Formula	Symmetry	Theory	Longitudinal sound velocity vl (polycrystalline) [km s⁻¹]	vt (polycrystal) [km s⁻¹]	Debye temperature ΘD from the average sound velocity [K]
RuFeP2	Pmc21, No. 26	GGA-PBEsol	7.273	4.049	586.0